Computed values

hexagonal Co6NiPt (P-6m2) by DFT (r2SCAN) (remark: doubtful: it includes the strain energy of another functional's geometry) -> ΔHf -0.06 eV per atom
rhombohedral MgPbS2 (R-3m) by MACE-MPA-0 (machine-learned potential) -> ΔHf -0.93 eV per atom
cubic Ba2O6SnTi (Fm-3m) by r2SCAN+rVV10 (remark: doubtful: it includes the strain energy of another functional's geometry) -> ΔHf -3.04 eV per atom
hexagonal AlBNP (P-6m2) by PBE+D3(BJ) -> ΔHf -0.46 eV per atom
AuAlGa (F-43m) by DFT (LDA) -> ΔHf -0.40 eV per atom
trigonal S2Se2SnZr (P3m1) by r2SCAN+D3(BJ) -> ΔHf -1.12 eV per atom
tetragonal CoRuV4 (P4/mmm) by DFT-PBEsol -> ΔHf 0.40 eV per atom
tetragonal InNaTe2 (I4/mcm) by PET-MAD-S 1.6 (machine-learned potential) -> ΔHf -0.76 eV per atom
tetragonal Mn3S2Se (I-4m2) by DFT-PBE (remark: not the ground state; doubtful) -> ΔHf -0.45 eV per atom
SC16 aluminum arsenide by DFT (r2SCAN) -> ΔHf -0.46 eV per atom [lab value: AlAs (F-43m): formation enthalpy = -27.8 kcal/mol (298 K)]
monoclinic In4NSb3 (Cm) by PET-MAD-S 1.6 (machine-learned potential) -> ΔHf -0.02 eV per atom
NaCuLu2O4 (I-4m2) by AM05 -> ΔHf -2.51 eV per atom